First-principles data

ZnIn (Pmma, #51), on the lattice of MgZn | BLYP (remark: without LO-TO splitting) | top optical phonon 223 cm⁻¹
InN, -1% biaxial strain in the (10-10) plane | PBE | lattice constant c 5.733 Å | density 6.723 g/cm³ | mean distance to the nearest neighbour 2.176 Å | shortest distance from In to its first shell of neighbours 2.176 Å | longest distance from In to its first shell of neighbours 2.183 Å | strain normal to the (10-10) plane 0.861 % [expt.: unstrained InN (P63mc): density = 6.88 g/cm³; unstrained InN (wurtzite, P63mc): a = 3.544, c = 5.718 Å]
CdZnO₂ (Pmc2₁, #26) | WC | volume 13.7 Å³ per atom
In₂AlAsSb₂ (P3m1, #156), +1% biaxial strain in the (0001) plane | LDA (remark: without LO-TO splitting) | top optical phonon 316 cm⁻¹
GaAl₂Sb₃ (P3m1, #156), +2.4% biaxial strain in the (10-10) plane | GW (G0W0 from PBE) | calculated smallest direct gap 0.755 eV
AgGaOS (P3m1, #156), at 2.5 GPa | SevenNet-l3i5 (machine-learned potential) | volume 16.3 Å³ per atom
Ti₆GaBSb (P-6, #174) | LDA | density of states within about 0.2 eV of the Fermi level 0.666 states/eV per atom
YInB₂N₄ (Cm, #8) | PET-OMat-S (machine-learned potential) | volume 12.8 Å³ per atom